With hybrid DFT (HSE06), we obtain for AgCu₄Ta in F4̄3m, no. 216 a calculated band gap of 0.00 eV. With DFT (r2SCAN), we obtain for CuIn₃P₂S₂ in P4̄m2, no. 115 (remark: without LO-TO splitting) a highest zone-center phonon frequency of 342 cm-1. Calculations on LiSe in Cmce, no. 64 with B3LYP yield a calculated band gap of 2.16 eV. Calculations on AlCu₂O₄Sc in R3̄m, no. 166 (1/1 superlattice) with M11-L yield a calculated band gap of 2.09 eV. With DFT-LDA, we obtain for B₂GaInN₄ in Amm2, no. 38 (uniaxially strained by +2.4% along [010]) a volume of 9.1 Å³/atom. Calculations on RbCdSbBr3Cl3 in P1 with BLYP yield a calculated band gap of 3.06 eV. With PET-OMat-S (machine-learned potential), we obtain for O₆Ti₃V in R3, no. 146 a volume of 10.7 Å³/atom. With PET-OMAD-S+D3(BJ) (machine-learned potential), we obtain for montroydite (HgO) in Pnma a lowest optical phonon at the zone centre (negative if imaginary) of 39.79 cm⁻¹. Calculations on MgLa2Zn3Al4 in P-4m2 with DFT-LDA yield a density of states within about 0.2 eV of the Fermi level of 0.280 states/eV per atom. With optB86b-vdW, we obtain for GeN₄Sc₂Zn in Pm, no. 6 a calculated band gap of 0.97 eV. Calculations on CaIrRh in Imma with optB88-vdW (remark: doubtful: it includes the strain energy of another functional's geometry) yield a formation energy of -0.55 eV/atom. Calculations on Cu₄PdSn in F4̄3m, no. 216 with MS1 yield a density of states within about 0.2 eV of the Fermi level of 0.482 states/eV per atom. With rVV10, we obtain for ScPS4 in P-1 a volume of 22.2 Å³/atom. With DFT (r2SCAN), we obtain for CdCl₃Rb in P6₃/mmc, no. 194 (under biaxial strain of -1.5% in the (101̄0) plane) (remark: without LO-TO splitting) a highest zone-center phonon frequency of 265 cm-1. Calculations on MgSn₅ in P6̄2m, no. 189 (uniaxially strained by +2.25% along [0001]) with hybrid DFT (HSE06) (remark: doubtful) yield an energy relative to the unstrained cell of 2.112 meV/atom. With rVV10, we obtain for HfTe₄Ti in P2/m, no. 10 a bulk modulus of 32 GPa. Calculations on GeSeSnTe in Pmc2₁, no. 26 with optB88-vdW yield a calculated band gap of 0.70 eV. With HSE03, we obtain for AgAl₆Cu in Fm3̄m, no. 225 (remark: doubtful) a density of states within about 0.2 eV of the Fermi level of 0.347 states/eV per atom. With WC, we obtain for CaF₆LiY in P3, no. 143 a volume of 11.3 Å³/atom. With vdW-DF2, we obtain for BaCdCu in P6̄m2, no. 187 a calculated band gap of 0.00 eV. With DFT (PBEsol), we obtain for Au₂GeSe₂Te₂Zn in P1, no. 1 (remark: doubtful) a mean electron effective mass of 0.27 m_e. Calculations on CoIr₃Sb₄Te₄ in R3, no. 146 (under biaxial strain of -2.4% in the (0001) plane) with PET-OMat-S (machine-learned potential) yield a lowest optical phonon at the zone centre (negative if imaginary) of 81.37 cm⁻¹. With PET-MAD-S 1.6 (machine-learned potential), we obtain for Br₆CdCsSc in P312, no. 149 a shear modulus (Hill average) of 6.03 GPa, a Young's modulus (Hill average) of 16.21 GPa, an elastic constant C11 of 29.22 GPa, an elastic constant C12 of 13.97 GPa, an elastic constant C13 of 12.79 GPa and an elastic constant C33 of 21.10 GPa. With DFT (r2SCAN), we obtain for CdCsLiO₂ in P3m1, no. 156 a hole mass (harmonic mean over directions) of 1.192 m_e. With DFT (r2SCAN), we obtain for AgCuGeTe₄Zn in I4̄, no. 82 (under biaxial strain of +1.5% in the (001) plane, other dimensions fixed) a mean distance to the nearest neighbour of 2.632 Å, a shortest distance from Te to its first shell of neighbours of 2.579 Å and a longest distance from Te to its first shell of neighbours of 2.770 Å. With PET-OMat-S (machine-learned potential), we obtain for InGa2Al3Sb6 in P3m1 a volume of 31.2 Å³/atom. With DFT (r2SCAN), we obtain for Mg₃S₄Sn in P4/mmm, no. 123 (+1.8% [100]/[001] shear strain) (remark: without LO-TO splitting) a highest zone-center phonon frequency of 317 cm-1. With DFT (r2SCAN), we obtain for Al₆CoLa in P4/mmm, no. 123 a density of 4.043 g/cm³, a mean distance to the nearest neighbour of 2.574 Å, a lattice constant a of 4.206 Å, a lattice constant c of 8.353 Å and a mean distance from the Co site to its 8 nearest neighbours of 2.469 Å. With HSE12s, we obtain for La2NiP2 in I4/mmm (remark: without LO-TO splitting) a highest zone-center phonon frequency of 389 cm-1. With vdW-DF-cx, we obtain for 1T-S₂Ti in P3̄m1, no. 164 a lowest optical phonon at the zone centre (negative if imaginary) of 158.8 cm⁻¹. Calculations on CsNbS₂ in P6̄m2, no. 187 with DFT (PBEsol) yield a shear modulus (Hill average) of 46.91 GPa, a Young's modulus (Hill average) of 116.7 GPa, an elastic constant C11 of 139.8 GPa, an elastic constant C12 of 50.77 GPa, an elastic constant C13 of 32.24 GPa and an elastic constant C33 of 174.6 GPa. Calculations on Pb₃Si₅ in R3m, no. 160 with DFT (r2SCAN) (remark: without LO-TO splitting) yield a highest zone-center phonon frequency of 445 cm-1.